optB86b-vdW run on tetragonal MgAg₂GeSe₄(100) (I-4), 14.8-Å-thick slab finished: electron affinity χ = 5.19 eV
HSE run on Ag2Cu2TeO6 (C2/m), (010) surface, 4.4 Å film (remark: not the ground state) finished: electron affinity χ = 4.55 eV
HSE06+D3(BJ) run on In2Te5(II) (C2/c), sheet, 1 layer finished: electron affinity χ = 3.82 eV
MVS run on CaHgO2 (R-3m), (11-20) surface, 7.1 Å film finished: electron affinity χ = 2.11 eV
LDA run on tetragonal BeCu₂Br₄(100) (I-42m), 8.4-Å-thick slab finished: electron affinity χ = 3.75 eV
r²SCAN run on trigonal CsInBiH(11-20) (P3m1), 4.8-Å-thick slab finished: electron affinity χ = 2.53 eV
HSE run on monoclinic CsVS₂(001) (C2/c), 10.3-Å-thick slab (remark: doubtful: this k-mesh is coarse for a metal) finished: electron affinity χ = 3.07 eV
mBEEF run on monoclinic Ga₆P₂As₃Sb(010) (Cm), 17.9-Å-thick slab finished: electron affinity χ = 3.95 eV
GGA-PBEsol run on orthorhombic HoCuS₂(100) (Pnma), 6.7-Å-thick slab (remark: not the ground state) finished: electron affinity χ = 5.22 eV
HSE run on monoclinic InSnI₃(110) (C2/m), 12.9-Å-thick slab finished: electron affinity χ = 3.47 eV
r²SCAN+D3(BJ)-ATM run on molybdenum(IV) telluride, 2D form finished: electron affinity χ = 3.87 eV
HSE run on monoclinic Rb₂CdZn₂O₄(110) (C2/m), 9.8-Å-thick slab finished: electron affinity χ = 1.76 eV
HLE17 run on rhombohedral Bi₂Se₂Te (R3m), 2D form, 2-layer slab (remark: doubtful) finished: electron affinity χ = 5.39 eV
HLE16 run on orthorhombic MgZnTe₂(001) (Pnma), 11.5-Å-thick slab finished: electron affinity χ = 3.56 eV
r²SCAN run on trigonal Y₂SSeH₂(11-20) (P-3m1), 5.6-Å-thick slab finished: electron affinity χ = 2.90 eV
WC run on tetragonal Cs₂AuH₅(100) (I4mm), 9.3-Å-thick slab finished: electron affinity χ = 1.45 eV